Within DFT-PBEsol, P on a Ni site at the Σ5 (310)[001] symmetric tilt grain boundary of CaF2-type NiSi2 (Γ = 1/0.92 atoms/nm²) (remark: not checked against measurements) is found to have a ΔE_seg for the lowest-energy segregation site, bulk NiSi2 substitutional reference (negative = attractive) of -1.58 eV.